With r2SCAN molecular dynamics, we obtain for the recoil ejection of SiF from the surface of (111) face of silicon with every top atom singly terminated by hydrogen and a subsequent HF loading of 0.9 nm⁻² (COM kick to SiF along the outward normal, E_recoil = 9.024 eV, 3 Si-Si bonds to slab, group's Si at depth 1.63 Å from topmost atom, A_cell = 1.15 nm², T = 0 K, one run) a rise in potential energy 8.76 fs into the simulation of 0.78 eV, a rise in potential energy 17.76 fs into the simulation of 2.42 eV, a rise in potential energy 29.76 fs into the simulation of 4.69 eV, a rise in potential energy 43.26 fs into the simulation of 6.03 eV, a rise in potential energy 62.76 fs into the simulation of 7.10 eV and a rise in potential energy 88.26 fs into the simulation of 7.70 eV. With r2SCAN molecular dynamics, we obtain for one impact of a neutral 25 eV He atom on W(100) without adsorbates (incidence ⊥ surface, top-layer W 1.18 Å off the incident axis, another W 1.37 Å off it at depth 1.5 Å, slab T = 0 K, depth from the top host atom (+ below, − above)) (remark: one trajectory, not a mean) a rise in potential energy 12.3 fs into the simulation of 6.19 eV, a rise in potential energy 14.5 fs into the simulation of 9.11 eV, a rise in potential energy 24.7 fs into the simulation of 8.21 eV, a rise in potential energy 31.7 fs into the simulation of 20.10 eV, a rise in potential energy 33.1 fs into the simulation of 11.81 eV and a rise in potential energy 45.1 fs into the simulation of 2.61 eV. With r2SCAN molecular dynamics, we obtain for the recoil ejection of OH from the surface of hydroxylated monoclinic HfO2(-111), with 2.3 terminal OH and 2.3 bridging OH per nm² (recoil: 6.542 eV to whole OH, direction: outward normal, surface attachment: 1 O-Hf bond, depth of group's O below highest atom: 0.57 Å, cell: 1.31 nm², temperature: 0 K, one trajectory) a rise in potential energy 67.34 fs into the simulation of 5.20 eV. With r2SCAN molecular dynamics, we obtain for the recoil ejection of F from the surface of initially bare Cu(111), then modified (added F: 1.5 per nm²) (kick along the outward normal to the F atom, which has 3 F-Cu bonds to the surface and is outermost, 0.66 nm² cell at 0 K, one trajectory after a recoil of 4.365 eV) (remark: may be off, as the trajectory didn't conserve energy well; the fragment may still share charge with the slab where its flight was stopped) a rise in potential energy 8.25 fs into the simulation of 0.72 eV, a rise in potential energy 17.72 fs into the simulation of 1.81 eV, a rise in potential energy 27.1 fs into the simulation of 2.55 eV and a rise in potential energy 40.57 fs into the simulation of 3.06 eV.